Simulation summary

formula  theory  remark  activation enthalpy ΔH‡ at 298 K for the singlet pathway from isolated reactants [kJ/mol]
gas-phase conversion of SiH(CH3)3 to SiBr(CH3)3 via protonolysis by HBr with release of H2  ωB97M-V//ωB97X-D3(BJ)  this method missed its lab check on activation energies  115.3